Simulation summary

In2HfO5 in Cmcm was studied in r2SCAN meta-GGA, where its formation energy equals -2.51 eV per atom.

Al2Ge5O13 in P-1 was studied in r²SCAN+rVV10, where its formation energy equals -2.21 eV per atom.

ScHf2N2 in Immm was studied in r2SCAN meta-GGA, where its formation energy equals -1.59 eV per atom.

Within r²SCAN+rVV10, Gd2O3 in P63mc is found to have a formation energy of -3.70 eV per atom. As measured, Gd2O3 (Ia-3) has a formation enthalpy of -1820 kJ/mol, or -3.77 eV/atom.

YSb4I15 in P-1 was studied in r²SCAN+D3, where its formation energy equals -0.62 eV per atom.

ZnHfN2 in P3m1 was studied in r²SCAN+rVV10, where its formation energy equals -1.23 eV per atom.

Within r2SCAN meta-GGA, MoSi in P4/nmm is found to have a formation energy of -0.37 eV per atom.

Within r2SCAN meta-GGA, Ga5Al3GeO14 in P1 is found to have a formation energy of -2.42 eV per atom.